face-centered cubic Ag, Vac_Ag–Co_Ag complex, at the global minimum of its migration energy profile by RPBE -> on-site magnetic moment of the solute 1.9 μB, total magnetization change on defect formation 1.9 μB
Pt (Fm-3m), Fe on Pt's site by DFT-PBEsol -> on-site magnetic moment of the solute 3.2 μB, total magnetization change on defect formation 5.5 μB
alpha-Co, Vac_Co–Ru_Co complex, at the global minimum of its migration energy profile by RPBE -> on-site magnetic moment of the solute 0.7 μB, total magnetization change on defect formation -1.6 μB
bcc Nb, point defect Mn_Nb by RPBE -> on-site magnetic moment of the solute 0.0 μB, total magnetization change on defect formation 0.0 μB
alpha-Ti (P63/mmc, No. 194), point defect Co_Ti by DFT-PBEsol -> on-site magnetic moment of the solute 0.0 μB, total magnetization change on defect formation 0.0 μB